First-principles data

crystal & space group & system & method & remark & result & observed \\
\hline
CdSnS & P3m1 & - & DFT (r2SCAN) & - & density 6.095 g/cm³; mean distance to the nearest neighbour 2.793 Å; lattice constant a 3.894 Å; mean distance from the Cd site to its 6 nearest neighbours 2.926 Å & - \\
Zr4C3 & R-3m & - & DFT (r2SCAN) & - & density 6.354 g/cm³; mean distance to the nearest neighbour 2.290 Å; lattice constant a 3.343 Å; lattice constant c 32.47 Å; mean distance from the Zr site to its first shell of neighbours 2.339 Å & - \\
Hf$_2$PtSi$_2$ & Immm & - & DFT (PBEsol) & - & density 12.47 g/cm³; mean distance to the nearest neighbour 2.517 Å; lattice constant a 3.771 Å; lattice constant b 5.341 Å; lattice constant c 8.044 Å; mean distance from the Hf site to its 15 nearest neighbours 3.047 Å & - \\
ordered In$_{0.25}$Al$_{0.125}$Ga$_{0.625}$P$_{0.75}$As$_{0.25}$ & Pm & - & DFT (r2SCAN) & - & density 4.395 g/cm³; mean distance to the nearest neighbour 2.397 Å; lattice constant a 6.878 Å; lattice constant b 3.972 Å; lattice constant c 13.21 Å; β of the conventional cell 100.0 ° & - \\
ordered Zn$_{0.5}$Hg$_{0.5}$SnSe$_2$ & P2/m & - & DFT (PBEsol) & - & density 7.304 g/cm³; mean distance to the nearest neighbour 2.785 Å; lattice constant a 6.883 Å; lattice constant b 4.050 Å; lattice constant c 7.099 Å; β of the conventional cell 109.8 ° & - \\
VFeCo6 & P-6m2 & - & DFT (PBEsol) & doubtful & density 9.073 g/cm³; mean distance to the nearest neighbour 2.443 Å; lattice constant a 4.942 Å; lattice constant c 3.984 Å; mean distance from the Fe site to its 12 nearest neighbours 2.460 Å & - \\
HgIn4Sb4Te & R3m & - & DFT (r2SCAN) & - & density 5.985 g/cm³; mean distance to the nearest neighbour 2.817 Å; lattice constant a 4.642 Å; lattice constant c 56.86 Å; mean distance from the Sb site to its 4 nearest neighbours 2.833 Å & - \\
BaCuZn$_2$ & R3m & - & DFT (r2SCAN) & - & density 5.851 g/cm³; mean distance to the nearest neighbour 2.704 Å; lattice constant a 4.331 Å; lattice constant c 17.38 Å; shortest distance from Cu to another atom 2.510 Å & - \\
W$_2$Co$_2$Ni$_3$ & Cmmm & - & DFT (r2SCAN) & - & density 12.81 g/cm³; mean distance to the nearest neighbour 2.435 Å; lattice constant a 3.871 Å; lattice constant b 17.43 Å; lattice constant c 2.542 Å; mean distance from the W site to its 12 nearest neighbours 2.622 Å & - \\
Ni$_2$CoCuIn$_8$ & P422 & - & DFT (r2SCAN) & - & density 8.605 g/cm³; mean distance to the nearest neighbour 2.706 Å; lattice constant a 6.403 Å; lattice constant c 5.453 Å; mean distance from the Co site to its 10 nearest neighbours 2.728 Å & - \\
Hf2TiS5Se & P3m1 & - & r2SCAN+D3(BJ) & - & density 5.496 g/cm³; mean distance to the nearest neighbour 2.513 Å; lattice constant a 3.579 Å; lattice constant c 17.54 Å; mean distance from the Ti site to its 6 nearest neighbours 2.459 Å & - \\
ordered Fe$_2$Si$_{1.5}$Ge$_{1.5}$ & C222 & - & DFT (r2SCAN) & - & density 6.961 g/cm³; mean distance to the nearest neighbour 2.255 Å; lattice constant a 7.603 Å; lattice constant b 7.640 Å; lattice constant c 8.633 Å; mean distance from the Fe site to its first shell of neighbours 2.459 Å & - \\
Ir$_7$Zn & Fm-3m & - & DFT (r2SCAN) & - & density 20.63 g/cm³; mean distance to the nearest neighbour 2.718 Å; lattice constant a 7.687 Å; mean distance from the Zn site to its 12 nearest neighbours 2.718 Å & - \\
ordered Au$_2$Sn$_{0.5}$Ge$_{0.5}$Sb & Imma & ordered Imma structure with 62% unlike-atom pairs & DFT (r2SCAN) & - & density 11.45 g/cm³; mean distance to the nearest neighbour 2.763 Å; lattice constant a 8.137 Å; lattice constant b 11.23 Å; lattice constant c 7.764 Å & - \\
ZrScC$_4$ & P6/mmm & - & DFT (r2SCAN) & - & density 5.807 g/cm³; mean distance to the nearest neighbour 1.923 Å; lattice constant a 2.820 Å; lattice constant c 7.646 Å; mean distance from the C site to its 3 nearest neighbours 1.628 Å & - \\
Pb$_3$SeTe$_2$ & P-3m1 & - & DFT (r2SCAN) & - & density 8.018 g/cm³; mean distance to the nearest neighbour 3.185 Å; lattice constant a 4.536 Å; lattice constant c 11.11 Å; mean distance from the Pb site to its 6 nearest neighbours 3.209 Å & - \\
WSi$_4$C$_5$ & R3m & - & DFT (PBEsol) & - & density 5.464 g/cm³; mean distance to the nearest neighbour 1.899 Å; lattice constant a 3.086 Å; lattice constant c 39.38 Å; mean distance from the W site to its 4 nearest neighbours 2.041 Å & - \\
Sr$_4$PbSeI$_2$ & P2/m & - & DFT (r2SCAN) & - & density 4.759 g/cm³; mean distance to the nearest neighbour 3.284 Å; lattice constant a 8.155 Å; lattice constant b 4.799 Å; lattice constant c 8.409 Å; β of the conventional cell 109.3 ° & - \\
Ba$_2$MnN$_3$ & P-1 & - & DFT (PBEsol) & - & density 6.038 g/cm³; mean distance to the nearest neighbour 2.066 Å; lattice constant a 5.868 Å; lattice constant b 6.164 Å; lattice constant c 6.930 Å; mean distance from the Ba site to its 7 nearest neighbours 2.871 Å & - \\
MgBePbSiAs$_4$ & C2 & - & hybrid DFT (HSE06) & - & density 5.063 g/cm³; mean distance to the nearest neighbour 2.371 Å; lattice constant a 8.104 Å; lattice constant b 11.31 Å; lattice constant c 12.85 Å; β of the conventional cell 108.3 ° & - \\
anatase HfO$_2$ & - & - & DFT (PBEsol) & - & density 8.467 g/cm³; mean distance to the nearest neighbour 2.048 Å; lattice constant a 3.973 Å; mean distance from the Hf site to its 6 nearest neighbours 2.071 Å & HfO2 (phase not stated): density = 10.2 g/cm³ \\
Sn3S2Se2Te2 & P3m1 & - & r2SCAN+D3(BJ) & - & density 5.663 g/cm³; mean distance to the nearest neighbour 2.722 Å; lattice constant a 3.855 Å; lattice constant c 18.98 Å; mean distance from the Sn site to its 6 nearest neighbours 2.751 Å & - \\
Mo$_2$ZrSnS$_8$ & P2/m & - & r2SCAN+rVV10 & - & density 4.431 g/cm³; mean distance to the nearest neighbour 2.419 Å; lattice constant a 5.829 Å; lattice constant b 6.984 Å; lattice constant c 6.064 Å; β of the conventional cell 91.66 ° & - \\
Sr$_2$PdCd & P4/mmm & - & DFT (r2SCAN) & - & density 5.657 g/cm³; mean distance to the nearest neighbour 3.300 Å; lattice constant a 3.824 Å; lattice constant c 7.910 Å; mean distance from the Cd site to its 14 nearest neighbours 3.635 Å & - \\